Computed values

When monoclinic ScSb2S4Br [C2/m] is calculated with PBEsol (remark: doubtful: it relaxed to a cell whose proportions differ from the given one's by over 8%), the bulk modulus is 27 GPa.

We ran PET-OMAD-S (machine-learned potential) on tetragonal ordered W0.5Mo0.5Pt [I4/mmm] and found that its Voigt–Reuss–Hill shear modulus is 154.4 GPa, its aggregate Young's modulus Y (VRH) is 394.3 GPa, its stiffness matrix element C11 is 433.6 GPa, its stiffness matrix element C12 is 270.1 GPa, its stiffness matrix element C13 is 191.6 GPa and its stiffness matrix element C33 is 474.6 GPa.